N-incorporated SiO2 on Si(001), Si atom (bonded to 1 H at 1.51 Å, 1 O at 1.64 Å and 2 Si at 2.34 Å; bonded to the added H; 1.3 Å into the Si from the interface) at a regular Si-Si bond with added 2 H (charge 0; 1.3 Å into the Si from the interface) in a stack by PBEsol ΔSCF on HSE06 geometries (remark: atoms' shifts narrowly missed their lab check; one small model of the interface; the frozen core made Si's shifts 12% too large in test molecules) -> change in the same atom's Si 2p binding energy on introducing the defect 0.09 eV, Si 2p initial-state shift referenced to the same atom without the defect -0.10 eV, final-state (screening) contribution to the Si 2p binding energy shift relative to the same atom in the defect-free structure 0.19 eV